Computed values

crystal; symmetry; measured; method; remark; formation energy [eV per atom]
Na₂TiO₃ (sodium titanium oxide); C2/c, #15; Na2TiO3 (cubic, Fm-3m): formation enthalpy = -2.6821 eV/atom (298 K); HSE06 hybrid DFT; -; -2.58
Ce2Si7; Cmmm; -; DFT (PBEsol); -; -0.44
TiBr2Cl; Ama2; -; PET-OMat-S (machine-learned potential); doubtful: it includes the strain energy of another functional's geometry; -1.54
TaMnPt2; I4/mmm; -; BEEF-vdW; doubtful: it includes the strain energy of another functional's geometry; -0.53
La6PSb5; C2/m; -; r2SCAN meta-GGA; -; -1.56
NbW2; P-3m1; -; HSE06 hybrid DFT; doubtful: it includes the strain energy of another functional's geometry; -0.06
InGaAs₂ (indium gallium arsenide); P4̄m2, #115; -; DFT (PBEsol); -; -0.24
RbBrF₆; R3̄m, #166; -; DFT (PBEsol); -; -1.57